DFT results

Calculations on Ru2As2TeSe in P-1 (at 6 GPa) with HSE06 yield a lattice constant a of 6.118 Å, a lattice constant b of 6.125 Å, a lattice constant c of 6.196 Å, a density of 8.706 g/cm³, a mean distance to the nearest neighbour of 2.430 Å and a shortest distance from Ru to its first shell of neighbours of 2.363 Å.
With MACE-MPA-0 (machine-learned potential), we obtain for Y2ScNi9 in R-3m (at 4.5 GPa) a volume of 13.7 Å³/atom.